Simulation summary

Ni at the Σ5 (210)[001] symmetric tilt grain boundary in fcc Rh (one solute atom per 0.81 nm²) was studied in RPBE (remark: the same calculation in r2SCAN missed its lab check), where its impurity segregation energy from substitutional solution in bulk rhodium, energetically most favourable site (negative if bound) equals -0.19 eV.

Ni at the coincidence interface of Rh(111) with O-terminated α-quartz SiO2(0001) (one solute atom per 0.81 nm², matched at 13:4 surface cells, rotated by 13.9°, SiO2 strained by -1.5% and -1.5%) was studied in RPBE (remark: not checked against measurements; an idealized interface, with no sites tried inside the SiO2), where its impurity segregation energy from substitutional solution in bulk rhodium, energetically most favourable site (negative if bound) equals -0.25 eV.

W at the coincidence heterointerface of Rh(111) on Si-terminated 3C-SiC(111) (1 solute per 0.75 nm², 4:3 surface unit cell match, twist angle 30°, SiC strain 0.7% and 0.7%) was studied in GGA-PBEsol (remark: not checked against measurements; an idealized interface, with no sites tried inside the SiC), where its impurity segregation energy from substitutional solution in bulk rhodium, energetically most favourable site (negative if bound) equals -0.08 eV.

Within r²SCAN, F at the coincidence interface between Rh(111) and bcc Ta(110) (substituted for Rh at a distance of 0.5 Å from the interface, solute areal density 1/(0.75 nm²), lattice-matched with 6:5 surface cells at a relative rotation of 19.5°, Ta lattice strained -0.4% and -2.4%) (remark: not checked against measurements; an idealized interface, with no sites tried inside the Ta) is found to have an E_seg relative to a substitutional site in bulk Rh (negative if bound) of -1.47 eV.

Cu at the coincidence interface of Rh(111) with N-terminated TiN(111) (one solute atom per 1.00 nm², matched at 16:13 surface cells, rotated by 13.9°, TiN strained by -0.4% and -0.4%) was studied in GGA-PBEsol (remark: not checked against measurements; an idealized interface, with no sites tried inside the TiN), where its impurity segregation energy from substitutional solution in bulk rhodium, energetically most favourable site (negative if bound) equals -0.49 eV.

Ta at the Rh(111)/α-Al2O3(0001) coincidence interface with Al-terminated α-Al2O3 (Rh replaced by a solute atom 3.2 Å from the interface, coverage one solute per 0.75 nm², 3 and 1 surface cells matched, relative rotation 30°, Al2O3 strained -2.2% and -2.2%) was studied in r²SCAN (remark: not checked against measurements; an idealized interface, with no sites tried inside the Al2O3; the cell's two interfaces act on each other across the thin layer; the host has moments that may be an artifact), where its E_seg relative to a substitutional site in bulk Rh (negative if bound) equals -0.36 eV.

F at the Rh/TaN coincidence phase boundary, (111) plane of Rh against the Ta-terminated (0001) plane of WC-type TaN (1 solute per 1.00 nm², 16:13 surface unit cell match, twist angle 13.9°, TaN strain 1.5% and 1.5%) was studied in r²SCAN (remark: not checked against measurements; an idealized interface, with no sites tried inside the TaN), where its impurity segregation energy from substitutional solution in bulk rhodium, energetically most favourable site (negative if bound) equals -2.96 eV.

Within r²SCAN+rVV10, F dopant at the coincidence-site-lattice interface between Rh(111) and two stacked graphene sheets (one solute in every 0.81 nm², 13:16 surface cells coincident, 13.9° twist, graphene lattice strained by -1.6% and -1.6%) (remark: not checked against measurements; an idealized interface, with no sites tried inside the graphene) is found to have an impurity segregation energy from substitutional solution in bulk rhodium, energetically most favourable site (negative if bound) of -3.22 eV.

Mo at the Rh/β-Si3N4 coincidence phase boundary, (111) plane of Rh against (0001) plane of β-Si3N4 (substitution at the most compressed Rh site, coverage one solute per 1.56 nm², 25 and 3 surface cells matched, relative rotation 30°, Si3N4 strained 2% and 2%) was studied in r²SCAN (remark: not checked against measurements; an idealized interface, with no sites tried inside the Si3N4), where its E_seg relative to a substitutional site in bulk Rh (negative if bound) equals -0.05 eV.